First-principles data

Sc3ZnGa2 (space group P-3m1) | r²SCAN | magnetic moment per atom 0.0 μ_B/atom
Na2Te2O7 (space group Imma) | r2SCAN+rVV10 | magnetic moment per atom 0.0 μ_B/atom
AgCuCdSiSe4 (space group I-4) | r²SCAN | magnetic moment per atom 0.0 μ_B/atom
CdAs4 (space group P4_12_12) | r2SCAN+rVV10 | magnetic moment per atom 0.0 μ_B/atom